Simulation summary

The B_Ga-B_Ga complex in wurtzite GaN [No. 186] (charge +1, C1 symmetry, local vibrational mode: the 11th highest of 13 found about its light atoms, in a phonon gap) was studied in r2SCAN meta-GGA (remark: its lab check passed, but had no case like this; further local modes may be missing), where its harmonic isotope shift for ¹¹B → ¹⁰B at both B atoms of the defect equals 4.9 1/cm.
B on Si's site next to interstitial O in 4H-SiC [P63mc] (4H polytype, charge -1, Cs symmetry, local vibrational mode: the 3rd highest of 5) was studied in r2SCAN meta-GGA (remark: may lie within the host's longitudinal optical band), where its Δω_harm (¹¹B→¹⁰B at defect B) equals 17.3 1/cm, its Δω_harm (¹⁶O → ¹⁸O at the defect O) equals -2.9 1/cm and its harmonic wavenumber shift on replacing ¹²C with ¹³C at a neighboring site 1.42 Å from the defect O atom equals -8.8 1/cm.